Calculated properties

| Crystal | Space group | Case | Theory | Remark | Result | measured |
|---|---|---|---|---|---|---|
| In2B3As3Sb2 | Imm2 | - | r²SCAN | - | density ρ 5.800 g/cm^3; nearest-neighbor distance averaged over all atoms 2.231 angstrom; lattice parameter a 3.397 angstrom; b lattice parameter 3.881 angstrom; lattice parameter c 31.72 angstrom; mean distance between the indium site and the 4 closest atoms 2.842 angstrom | - |
| Al₆NiTi | C2, #5 | -1.6% uniaxial strain along [100] | HSEsol | - | average volume per atom 14.5 Å³ per atom | - |
| Al₃F₄GaS₄ | P3m1, #156 | - | DFT-LDA | - | electron effective mass 0.35 m_e | - |
| S₈Sn₂TiV | P-3m1, #164 | -3.6% biaxial strain in the (0001) plane | PBEsol+DMFT | - | computed band-gap energy 0.00 eV | - |
| MnNb₂S₄Se₂ | P3m1, #156 | spins ferromagnetic | rev-vdW-DF2 | - | net magnetic moment μ 0.27 Bohr magnetons per atom | - |
| Ca2Cu3AlGa4 | P-4m2 | - | GGA-PBEsol | - | E_form -0.35 eV atom⁻¹ | - |
| LiFeHfSnO6 | R3 | - | HSE | not the ground state | net magnetic moment μ 0.50 Bohr magnetons per atom | - |
| GaIn₇S₄Se₄ | P3m1, #156 | -1.5% biaxial strain in the (0001) plane | GW (G0W0 from r²SCAN) | - | computed minimum direct band gap 1.851 eV | - |
| B2 strontium telluride | - | at 2 GPa | M06-SX | - | photon energy at which the absorption coefficient reaches 10 μm⁻¹ 2.564 eV; reflectivity at 589 nm 23.52 %; n at 589 nm 2.883; k (589 nm) 0.021; n at 193 nm 1.927; k (193 nm) 2.376 | SrTe (Fm-3m) at ambient pressure: refractive index 2.408 (at 589 nm) |
| InGa2 | I4/mmm | +1% biaxial strain in the (001) plane | GGA-PBEsol | doubtful: the k-mesh, or the interpolation on it, may be too coarse | average volume per atom 20.8 Å³ per atom | - |
| Hg₂SSe₂Zn | P3m1, #156 | at 3 GPa | r²SCAN | - | lattice parameter a 3.838 angstrom; lattice parameter c 9.616 angstrom; density ρ 8.887 g/cm^3; nearest-neighbor distance averaged over all atoms 2.694 angstrom; shortest Hg–X distance (X in the first shell) 2.781 angstrom; maximum first-shell Hg–neighbour separation r_max 2.824 angstrom | - |
| Al₃Cu₂ | P-3m1, #164 | +0.8% uniaxial strain along [1-100] | HSE | - | density of electronic states g(E) within roughly 0.2 eV on either side of the Fermi level 0.185 states/eV per atom | - |
| Hf4Al3 | P6/mmm | - | r²SCAN | - | density of electronic states g(E) within roughly 0.2 eV on either side of the Fermi level 0.357 states/eV per atom | - |
| HfO₆SiZr | P3m1, #156 | - | GGA-PBEsol | - | average volume per atom 9.8 Å³ per atom | - |
| Ni₄Si₄VZr₂ | Imm2, #44 | - | MACE-MPA-0 (machine-learned potential) | - | softest optical mode frequency at q = 0 (negative if unstable) 111.5 cm^-1 | - |
| zinc-blende aluminum arsenide | - | - | GW (G0W0 from PBE) | - | computed band-gap energy 2.02 eV | band gap 2.17 eV (298 K) |
| GaH₅K₂ | P4/mmm, #123 | - | HSE | - | density ρ 2.039 g/cm^3; lattice parameter a 5.813 angstrom; lattice parameter c 3.686 angstrom | - |
| digallium tritelluride | I4₁md, #109 | on the lattice of Al2Te3 | GGA-PBEsol | - | hole effective mass mh* harmonically averaged over directions 0.288 m_e | unstrained Ga2Te3 (α, cubic, F-43m): hole mass 0.23 m_e |
| MgPb₃Se₆Sn₂ | P3m1, #156 | - | r²SCAN | - | lattice parameter a 4.242 angstrom; lattice parameter c 20.99 angstrom; density ρ 6.892 g/cm^3; nearest-neighbor distance averaged over all atoms 2.980 angstrom | - |
| Al₂CoFeMn₂Pt₂ | P-4m2, #115 | - | PET-OMat-S (machine-learned potential) | - | arithmetic mean of the Voigt and Reuss shear moduli 75.52 GPa; Hill-averaged Young's modulus 199.5 GPa; c11 315.7 GPa; c12 83.14 GPa; c13 158.7 GPa; c33 239.3 GPa | - |
| V₈W | I4/mmm, #139 | - | vdW-DF3-opt1 | - | average volume per atom 13.3 Å³ per atom | - |
| WRu5Al4 | P4/mmm | - | PET-OMat-S (machine-learned potential) | - | incompressibility 207 GPa | - |
| AlGa₃O₈Zn₂ | R-3m, #166 | +1.8% shear strain between [1-100] and [0001] | mBJ | - | computed band-gap energy 4.85 eV | - |
| BaHfNb₂O₈ | P-3m1, #164 | - | CHGNet 0.3.0 (machine-learned potential) | - | c44 5.22 GPa; νH 0.403; longitudinal sound velocity vl (polycrystalline) 3.447 km s⁻¹; transverse sound velocity vt of the polycrystalline aggregate 1.388 km s⁻¹; Debye temperature from elastic constants 176.1 K | - |